First-principles data

| Compound | System | Functional | Remark | Fe–O bond-stretching force constant (2 nearest O neighbours) [eV/Å²] | k_stretch(Fe–O) for the 3rd–4th nearest O [eV/Å²] | Fe–Mg bond-stretching force constant (2 nearest Mg neighbours) [eV/Å²] |
|---|---|---|---|---|---|---|
| magnesia | Fe_i, charge state +2, 4 unpaired electrons | r2SCAN | rough, as an atom is too loosely held to be harmonic | 21.1 | 3.3 | 12.2 |